Computed values

With r2SCAN+rVV10, we obtain for SnInLiTe4 (I-4) a heat of formation of -0.49 eV per atom.
With r2SCAN meta-GGA, we obtain for IrSiAs3 (P21) an electronic dielectric constant of 18.79, a lowest optic-mode frequency ω_opt,min of 119 cm-1, a highest phonon frequency at Γ with the non-analytical term correction of 427 cm-1, a greatest of the three principal refractive indices of 4.42 and a ⟨Z*⟩(Ir) of -3.47 e.